First-principles data

We ran GGA-PBEsol on ZrTi2PtSi4 (Pm) ((001) in-plane biaxial strain of -0.8%) and found that its atomic volume is 15 Å³ per atom.

When Mg2MnWO6 (P21/c) (spin-polarized, FM) is calculated with GGA-PBEsol, the largest single-site spin moment (m_max) is 4.212 Bohr magnetons.